Calculated properties

ScW2C3 [P63/mmc] was studied in PBEsol, where its formation energy equals -0.3 eV/atom.
Co₂O₃ (211) [Pbcn] (spin polarization neglected) was studied in r2SCAN, where its surface energy equals 2.3 J/m2.